First-principles data

[r2SCAN meta-GGA] monoclinic C1 S3 Ti3 (P2₁/m, No. 11): Ti 3d electron count per atom (filled states) = 2.7, occupied Ti 3d band centre relative to E_F = -3.22 eV, C 2p electron count per atom (filled states) = 3.4, occupied C 2p band centre relative to E_F = -3.65 eV, S 3p electron count per atom (filled states) = 4.6, occupied S 3p band centre relative to E_F = -3.72 eV
[r2SCAN meta-GGA] AgMnTiS4 (Imma): C11 = 120 GPa, C12 = 51.0 GPa, C13 = 69.1 GPa, C22 = 112 GPa, C23 = 73.5 GPa, C33 = 93.1 GPa